DFT results

SrMnGe3 (P63/mmc) / r2SCAN meta-GGA / mean atomic volume: 20 Å3/atom
Mg3TiPt2 (No. 227) / r2SCAN meta-GGA / mean atomic volume: 18 Å3/atom
Y4ZnC2S (P-6m2) / r2SCAN meta-GGA / mean atomic volume: 20 Å3/atom
MgPd3Zn2 (No. 123) / r2SCAN meta-GGA / mean atomic volume: 15 Å3/atom